{"formula": "Mg3Zn3B2N6", "sg": "I4mm, no. 107", "xc": "DFT-LDA", "density of states within about 0.4 eV of the Fermi level [states/eV per atom]": 0.121}
{"formula": "Nb2W2Se5Te3", "sg": "P1, no. 1", "xc": "r2SCAN+D3(BJ)", "lattice constant a [Å]": 3.462, "lattice constant b [Å]": 6.004, "lattice constant c [Å]": 13.77}
{"formula": "chalcopyrite ZnSiAs2", "sg": "I-42d", "case": "Hf substituting for Zn, 10% Hf", "xc": "BEEF-vdW", "net spin moment of the cell [μB]": 1.926, "largest spin moment on one atom [μB]": 0.747}
{"formula": "Zr2Nb2Fe4AsP3", "sg": "Pm, no. 6", "xc": "r²SCAN", "density of states within about 0.4 eV of the Fermi level [states/eV per atom]": 0.609, "energy of mixing from ZrNbFe2P2 and ZrNbFe2As2 in the Pmn21 structure [meV/atom]": 5.765}
{"formula": "AgCuF6", "sg": "P312, no. 149", "case": "neutral F vacancy defect, 24-atom supercell, referenced to the pure elements", "xc": "HSE", "remark": "doubtful: it includes the strain energy of another functional's geometry", "defect formation energy [eV]": 1.1}
{"formula": "Ba2TiRuO6", "sg": "P4/mmm, no. 123", "case": "neutral Ru vacancy defect, 40-atom supercell, referenced to the pure elements", "xc": "MACE-MPA-0 (machine-learned potential)", "defect formation energy [eV]": 1.8}
{"formula": "KNbO3", "sg": "P4mm", "xc": "HSE", "computed widest gap near the Fermi level [eV]": 2.951, "computed gap between filled and empty levels [eV]": 2.951}
{"formula": "NiAuIn2", "case": "(11-20) film, approximately 8 Å thick, with Sn on the outermost In sites", "xc": "MGGAC", "work function [eV]": 4.7}
{"formula": "Gd3AlO6", "sg": "Cmc21, no. 36", "case": "neutral interstitial Cu, 40-atom supercell, referenced to the pure elements", "xc": "MACE-MPA-0 (machine-learned potential)", "defect formation energy [eV]": 3.2}
{"formula": "Zn3S2Te", "sg": "P3m1, no. 156", "xc": "PET-OMAD-S+D3(BJ) (machine-learned potential)", "volume [Å³ per atom]": 21}
{"formula": "PdTaF6", "sg": "C2/m, no. 12", "case": "sheet, 2 layers thick", "xc": "rVV10", "cleavage energy [J/m²]": 0.3}
{"formula": "Rb2PdF3Br", "sg": "Amm2, no. 38", "case": "neutral Pd vacancy defect, 28-atom supercell, referenced to the pure elements", "xc": "r²SCAN", "defect formation energy [eV]": 3.2}